Crystal	System	Method	Remark	Result
amorphous HfO2 surface bearing 6.7 OH groups per nm²	reaction [C2H5O]* + Hf(NEtMe)4 → NEtMe* + [C2H5O]Hf(NEtMe)3 (Hf(NEtMe)4 = tetrakis(ethylmethylamido)hafnium) at a full inhibitor layer of ethanol (bound by EtOH + OH* → C2H5O* + H2O; 5.9 per nm²), 1.19 nm² surface unit cell, gas-phase pressure of 10 Pa	transition-state theory on rev-vdW-DF2//r2SCAN+rVV10	not checked against measurements; crowded by its periodic images; from a constrained structure, not a true saddle; one patch of a glass that a learned potential made; with estimated vibrations	Arrhenius activation energy of the reaction from the adsorbed state at 250 °C 3.04 eV; log10 k_fwd (k_fwd in s⁻¹, adsorbed reactant) at 250 °C -19.9
methylated a-SiO2 representing SiOCH, with surface densities of 2.8 nm⁻² for Si-CH3 and 1.4 nm⁻² for OH	reaction [C2H3O2]* + Ru(C6H6)(chd) → [C2H3O2]Ru(C6H6)* + chd (Ru(C6H6)(chd) = (benzene)(1,3-cyclohexadiene)ruthenium) at a full inhibitor layer of acetic acid (bound by AcOH + OH* → C2H3O2* + H2O; 0.7 per nm²), 1.45 nm² surface unit cell, gas-phase pressure of 10 Pa	transition-state theory on optB88-vdW//r2SCAN+rVV10	not checked against measurements; from a constrained structure, not a true saddle; one patch of a glass that a learned potential made; the products lie above the transition state; the separated products may be too high; the slab may have a lower form; with estimated vibrations	log10 of the net rate per site in s⁻¹ at 150 °C, ignoring competing reactions -30.6; log10 of the net rate per site in s⁻¹ at 250 °C, ignoring competing reactions -24.1; log10 of the net rate per site in s⁻¹ at 350 °C, ignoring competing reactions -20.1
clean TiN(100) surface	dicarbonyl(cyclopentadienyl)(ethyl)ruthenium adsorbed on a full inhibitor layer of bis(dimethylamino)dimethylsilane (bound by SiMe2(NMe2)2 → SiC4H12N* + C2H6N*; 1.1 per nm²), less one molecule per cell,, 1.78 nm² of surface per supercell	transition-state theory on optB88-vdW//r2SCAN+rVV10	not checked against measurements; with estimated vibrations	Ea(molecular desorption, 250 °C) in the Arrhenius rate law 1.12 eV; lg(k_des/s⁻¹), molecular desorption, T = 150 °C 5.7; lg(k_des/s⁻¹), molecular desorption, T = 250 °C 8.3; lg(k_des/s⁻¹), molecular desorption, T = 350 °C 10.0
bare tungsten(110)	(cyclopentadienyl)tris(dimethylamido)hafnium adsorbed on a full inhibitor layer of benzenethiol (bound by PhSH → C6H5S* + ½ H2; 2.0 per nm²), 1.48 nm² of surface per supercell	r2SCAN+rVV10	-	nearest-neighbour distance from the molecule's H to inhibitor S 2.86 Å; z-position of the precursor Hf relative to the top heavy atom of the undisturbed layer 4.1 Å; net Bader charge of the adsorbed molecule -0.01 e
bare Ru(0001)	reaction C6H17N2Si* → CH2* + C5H15N2Si* at a full inhibitor layer of bis(dimethylamino)dimethylsilane (bound by SiMe2(NMe2)2 → SiC6H17N2* + ½ H2; 1.9 per nm²), 1.57 nm² cell	transition-state theory on optB88-vdW//r2SCAN+rVV10	r2SCAN+rVV10 missed its lab check on layers' densities and losses; the products may lie far above their lowest places; with estimated vibrations	lg(k_rev/s⁻¹), T = 250 °C 7.1